[ωB97M-V//ωB97X-D3(BJ)] the gas-phase dissociative ionization e⁻ + RuH2(CO) → RuH2⁺ (rearranged) + CO + 2 e⁻ (remark: not checked against measurements; unsure, as CCSD(T) disagrees): reaction threshold energy from thermochemistry at 0 K = 9.51 eV
[ωB97M-V/SMD//B3LYP-D4 with 12 explicit outer waters plus a DLPNO-CCSD(T) correction found without them] formation of [Al(C4H5NO4)(H2O)3]⁺ from [Al(H2O)6]³⁺ and C4H5NO4²⁻ in aqueous solution with release of 3 H2O, ligand, in any protonation state: iminodiacetate (remark: the same calculation in ωB97M-V/SMD missed its lab check; the method's mean absolute error on like measurements is 2.3 log units; a structure keeps a stray imaginary mode): log10 of the complex formation constant at 25 °C = 15.5
[r2SCAN+rVV10//rev-vdW-DF2] H2* + Br* → HBr* + H* over Mo(110) at an Br precoverage of 3.6 per nm², supercell area of 1.12 nm² (remark: the same calculation in rev-vdW-DF2 missed its lab check on clean surfaces' barriers; no saddle was found on the path): energy barrier of the proposed pathway from the isolated adsorbed reactants = 1.99 eV, energy of the highest point on the proposed reaction path with respect to the isolated adsorbed products = 0.59 eV
[rev-vdW-DF2] reaction TiCl4* + AlH2* → AlH2Cl* + TiCl3* on the Al-terminated Al3Ti(110) surface: stretched Ti-Cl bond length in the TS geometry (bond breaking) = 3.79 Å, chlorine-aluminum distance in the activated complex (bond being formed) = 2.26 Å, ν‡ (magnitude of the imaginary frequency, fixed slab) = 36 1/cm, net charge on the adsorbate at the saddle point (Bader partitioning) = -2.01 e, zero-point vibrational energy correction to the forward reaction barrier = -0.01 eV
[rev-vdW-DF2] decomposition of adsorbed Ni(CH2CHCH2)(CH2CHCH) to adsorbed Ni(CH2CHCH2) and adsorbed CH2CHCH on Ni/Si-terminated NiSi(111) (remark: this method puts whole depositions too far uphill): ΔE_rxn (species adsorbed separately) = -0.59 eV
[ωB97M-V//ωB97X-D3(BJ)] the gas-phase dissociation SnH2(OH)2⁺ → SnH(OH)2⁺ + H (remark: not checked against measurements): D(0 K) = 0.58 eV
[r2SCAN+rVV10] otherwise H-covered Si(001)-2×1, band of the scissor of SiH2 bonded to Cl and Ge (one mode per cell) at the reacting site after the step SiH2Cl2(g) → SiH2Cl* + Cl* (at neighbouring atoms of two dimers in one row (bare Ge and bare Ge)), 2.4 nm² cell (remark: not checked against measurements; this method's intensities are noisy on Si and Ge, and weak ones by twofold or more; the product may have lower forms): per-cell infrared absorption intensity for light polarized normal to the surface = 4.9 km/mol
[DD-PBE0 on HSE06 geometries] AlN, As(N), charge +2, spin 1, about Cs symmetry, nucleus: As with 4 Al at 2.31 to 2.49 Å, part of the defect and with the most spin: arsenic-75 quadrupolar coupling constant CQ = -295 MHz, site spin magnetisation (Voronoi-cell integration) = 0.966 electrons